Computed values

formula, symmetry, functional, bulk modulus K [GPa]
BaSrTa4O12, "P2/m, No. 10", DFT-PBEsol, 130
HfZr3Zn2, "P4mm, No. 99", DFT-PBEsol, 108